DFT results

r2SCAN+rVV10 run on Ru(0001) with one hcp-bound O atom per four top-layer Ru atoms (2×2 periodicity), surface Ru atom (bonded to 9 Ru, and to Cl of the adsorbate; 1.2 Å below the adsorbate-free surface's top heavy atom; one of 3 alike) beside the adsorbed product of the step Si2Cl6 → SiCl3* + SiCl3* (SiCl3 = trichlorosilyl), coverage = 0.99/nm2 (remark: the product may have lower forms) finished: shortest bond length Ru-Ru = 2.58 Å, longest bond length Ru-Ru = 2.74 Å, bond length Ru-Cl (to the adsorbate) = 2.57 Å